4H-SiC in P6_3mc, No. 186, Au incorporated on the Si sublattice, 4H, Si(h) site, charge state -1, 2 unpaired electrons by GGA-PBEsol (remark: its small supercell probably lowers the symmetry; from a small supercell, whose images affect the defect strongly; rough, as its distortion may be an artifact of one k-point; the force constants are rough; sensitive to a small gap between the defect's levels) => spring constant for stretching between gold and the closest carbon atom 8.9 eV/Å², radial Au–C force constant kr (2nd closest neighbouring C atom) 7.9 eV/Å², Au–C bond-stretching force constant k (3rd closest C atom) 7.4 eV/Å², Au–C stretching force constant for the 4th nearest C atom 7.0 eV/Å²